Calculated properties

At the r2SCAN+SOC level, the Ca-Pt compound CaPt₅ (P6/mmm) (remark: not checked against measurements) shows a ballistic conductance per unit area across the (0001) plane of 0.581 ×10¹⁵ S/m², a ballistic conductance per unit area across the (10-10) plane of 0.445 ×10¹⁵ S/m², a ballistic conductance per unit area across the (11-20) plane of 0.453 ×10¹⁵ S/m², a ballistic conductance per unit area across the (10-11) plane of 0.584 ×10¹⁵ S/m² and a direction-averaged specific Sharvin conductance of 0.536 ×10¹⁵ S/m².

According to r2SCAN, interstitial O in amorphous In-Ga-Zn oxide (In:Ga:Zn = 4:2:3) (charge 0, as a peroxide ion, with O bonded to In at 2.12 Å, In at 2.20 Å, In at 2.55 Å, and O bonded to Zn at 1.94 Å, In at 2.18 Å, Ga at 2.23 Å) (remark: a learned potential made the glass) has an O–O bond distance of 1.482 angstrom, a harmonic wavenumber of the highest localised defect vibration (host immobilised) of 859 cm-1 and an average net Bader charge on that O of -0.71 e.

According to PBE0-D3(BJ)//ωB97X-D3(BJ), the gas-phase ligand exchange ReCl5 + Si2H6 → ReHCl4 + SiH3SiH2Cl (remark: not checked against measurements; strong spin-orbit coupling is left out) has an enthalpy of reaction at 298 K of -22.6 kJ/mol.

According to r2SCAN+rVV10 on rescaled r2SCAN geometries, the S–vacancy complex in Mo (molybdenum) (Im-3m) (remark: not checked against measurements) has a base-10 logarithm of the number of vacancies per host atom needed to bind half of the sulfur atoms at 100 °C of -81.2, a base-10 logarithm of the number of vacancies per host atom needed to bind half of the sulfur atoms at 400 °C of -45.7 and a base-10 logarithm of the number of vacancies per host atom needed to bind half of the sulfur atoms at 800 °C of -29.3.

According to scalar-relativistic PBE0, an isolated Na⁰–Ni⁰ atom pair (lowest-energy state found, with respect to the isolated atoms) (remark: not checked against measurements) has an interatomic potential at 0.15 Å of 10415.0 eV, an interatomic potential at 0.2 Å of 5930.4 eV, an interatomic potential at 0.25 Å of 3753.1 eV, an interatomic potential at 0.3 Å of 2509.9 eV, an interatomic potential at 0.35 Å of 1683.5 eV and an interatomic potential at 0.4 Å of 1159.0 eV.

According to harmonic transition-state theory on optB88-vdW//rev-vdW-DF2, the reaction CH3C(CH2)(CH3)NH2* → CH3C(CH)(CH3)NH2* + H* on Ru(0001) (remark: the same calculation in rev-vdW-DF2 missed its lab check on barriers) has a log10(kf/s⁻¹) at 200 °C of 10.1, a log10(kf/s⁻¹) at 300 °C of 10.7, a log10(kf/s⁻¹) at 400 °C of 11.1 and a log10 of the reverse rate constant in s⁻¹ at 300 °C, per site at unit coverages of 7.1.

At the PBEsol level, layered hexagonal (held flat) GaN with Ca on 8.33% of the cation sites and Ge on 8.33% of the cation sites (stress-free, one quasi-random Ga40Ca4Ge4N48 cell) (remark: not checked against measurements) shows an a-axis length of 3.379 angstrom and a c lattice parameter of 4.621 angstrom.

According to rev-vdW-DF2, the reaction RuO2* → RuO* + O* on Al-terminated RuAl(100) precovered with 20.5 O per nm² (cell cross-section 1.07 nm^2) (remark: this method missed its lab check on clean surfaces' barriers; the layer has a lower arrangement that the search missed; the surface itself rearranges; the layer rearranges into a higher form than its reference, and a lower one may exist; may include a further rebuilding of the surface; no saddle, and the path may rise further) has a peak energy of the proposed reaction pathway with respect to the gaseous reactant of 0.32 eV.

According to r2SCAN, the (122) twin boundary of NiSi with the MnP structure (remark: not checked against measurements) has a GBE of 1.007 J/m^2 and an interfacial excess volume per unit area of 0.11 angstrom.

At the HSE06-D3//r2SCAN+rVV10 level, AlMe2Cl adsorbed on GaN(10-10), with one F on each top Ga and one H on each top N (adsorbed without dissociation, 1.01/nm²) (remark: not checked against measurements; at best metastable, as a reacted form is lower in r2SCAN+rVV10) shows a ΔE_ads relative to ½ [Al(CH3)2Cl]2(g) of -0.72 eV.

At the r2SCAN level, an O atom (bonded to 2 In, 2 Ga and 1 Zn at 1.90 to 2.37 Å) in In-Ga-Zn oxide (amorphous, 2:2:1 metal atomic ratio) (quenched sample no. 3, free of defects) (remark: such values missed their lab check; a learned potential made the glass) shows a ¹⁷O C_Q of -2.39 MHz and an EFG asymmetry parameter η of 0.73.

According to r2SCAN+rVV10//rev-vdW-DF2, C₂H₅* + O* -> C₂H₄* + OH* on Rh (111) (remark: the same calculation in rev-vdW-DF2 missed its lab check; the slab's lower magnetic state isn't used) has an E_act vs. separately adsorbed reactants of 1.05 eV.